DFT results

a free-standing (101) slab of tetragonal (P42/nmc) Hf$_{0.5}$Zr$_{0.5}$O$_{2}$ with 6 cation layers (Miller indices for a 3.6 × 3.6 × 5.2 Å cell, alternating Hf and Zr planes, unpassivated, 2 In_Hf + 1 V_O per 45 Å² cell, dopants in the subsurface cation layer) was studied in LDA on r2SCAN+rVV10 geometries (remark: not checked against measurements; the doped film is only metastable), where its In incorporation energy per In (bixbyite In$_{2}$O$_{3}$ in, monoclinic HfO$_{2}$ out) equals 0.222 eV per In and its change in E$_{vac}$(dopant side) − E$_{vac}$(far side) due to doping equals -0.89 eV.